{"compound": "hexagonal gallium(III) nitride", "system": "As(N)-Be(Ga) complex, charge 0, spin 1/2, about Cs symmetry, nucleus: Ga with 3 N at 1.92 to 1.93 Å and 1 As at 2.30 Å, 2.3 Å from the atom with the most spin", "method": "PBEsol on HSE06 geometries", "remark": "the isotropic part lacks core polarization", "Fermi contact term for ⁶⁹Ga [MHz]": -26.3, "anisotropic part (A∥ − a_iso)/2 of the ⁶⁹Ga hyperfine interaction [MHz]": 4.45}
{"compound": "5-fold site of α-AlF3(01-12)", "system": "ligand transfer F* + AlCl(CH3)2 → Cl* + AlF(CH3)2, which hands Cl to a top Al atom (originally bonded to 5 F; already with 2 Cl in place of as many F), surface unit cell of 1.92 nm²", "method": "rev-vdW-DF2//r²SCAN+rVV10", "remark": "not checked against measurements; other bonds change too; the ligand ends on another atom", "energy of reaction between the separated reactants and the separated products [eV]": 0.53, "E_des(product) [eV]": 1.15}
{"compound": "uncovered (111) face of platinum", "system": "Si atom (in C3H9Si; bonded to 3 C, and to Pt of the surface) of the adsorbed product of the step SiHMe3 → SiMe3* + H*, 0.94 nm⁻² coverage", "method": "PBEsol ΔSCF on r²SCAN+rVV10 geometries", "remark": "its lab check passed, but had no case like this; the program warned about the relaxation's electronic state; the product may have lower forms", "Si 2p3/2 core-level binding energy (CLBE, Fermi-level reference, aligned to one measured peak) [eV]": 99.05}
{"compound": "reaction of the HF2⁻ anion with Si(OH)3–OSi(OH)2F (model compound for SiO2) that cleaves the Si–O linkage in water", "system": "associative alternative to the lowest reaction path identified, at 1 M etchant with 3 more explicit waters", "method": "r²SCAN-D4/SMD//B3LYP-D4", "remark": "this method missed its lab check", "ΔG‡ at 25 °C (maximum rise in G from the reactants or any prior minimum) [kJ mol⁻¹]": 57.2}
{"compound": "baddeleyite-type hafnia", "system": "Al(Hf)-Sn(Hf) complex, lowest-energy structure taken separately for each charge", "method": "hybrid DFT (HSE06)", "remark": "not checked against measurements", "transition level (3-/1-) above E_v [eV]": 4.47, "pressure derivative of the (-1/-3) level position above the valence-band maximum [meV/GPa]": 47, "pressure coefficient of the energy separation from the (-1/-3) level up to the CBM [meV/GPa]": -47}
{"compound": "clean Cu(110) single-crystal surface", "system": "ordered monolayer of the thiol C6H6S (R-SH → RS* + ½ H2, R = phenyl), Γ = 3.19 molecules nm⁻², 2/cell", "method": "rev-vdW-DF2", "remark": "this kind of calculation missed its lab check; without the metal adatoms that real thiolates bind; such changes were mostly too negative; a thicker slab binds a little more weakly; a ring has leant over, and binds through its carbons", "work function change upon coating [eV]": -0.57}
{"compound": "gaseous ZrH(vinyl)3", "system": "name: hydridotrivinylzirconium", "method": "ωB97M-V//ωB97X-D3(BJ)", "contribution of zirconium 4d atomic orbitals to the molecular orbital holding the excess electron in the rearranged anion [%]": 72, "contribution of carbon 2p atomic orbitals to the molecular orbital holding the excess electron in the rearranged anion [%]": 25, "spatial extent (rms radius) of the excess-electron orbital in the anion at its rearranged geometry [Å]": 2.1}
{"compound": "shorted metal-ferroelectric-metal structure of Pca2_1 Hf0.5Zr0.5O2(001) with Al(110) as top and bottom electrodes", "system": "thickness = 8 cation planes, ordered alloy configuration, misfit strain applied to the fcc Al electrodes, abrupt interfaces and a single domain assumed, polarization w.r.t. nonpolar cubic fluorite", "method": "PBEsol with a finer k-mesh on r²SCAN+rVV10 geometries", "remark": "the same calculation in r2SCAN+rVV10 missed its lab check; the electrode is strained by up to 6.9%; an electrode reconstructed; includes any change in the interface's bonding", "change in electron Schottky barrier height on polarization reversal (P away from minus toward the electrode) [eV]": -0.42}